Simulation summary

* α-Pt2Si (101)/tetragonal Hf2Si (211) junction: r²SCAN+rVV10 work of separation 3.46 J m-2, shortest nearest-neighbour distance across the interface 2.24 Å, contact potential Vc 0.93 eV
* Bi (0001)/Nb-terminated Nb2AlC (0001) (211 MAX structure) stack: r²SCAN+rVV10 work of separation 1.86 J m-2, work of adhesion (lesser of the work of separation and twice the metal surface energy) 0.62 J m-2, equilibrium contact angle 0 °, metal–substrate distance 2.47 Å